Ti2NbSi in P4_2/n, tetragonal / PBEsol / magnetization M 0.00 μB per atom
Ga2SbAs in I-42d / r²SCAN+rVV10 / magnetization M 0.00 μB per atom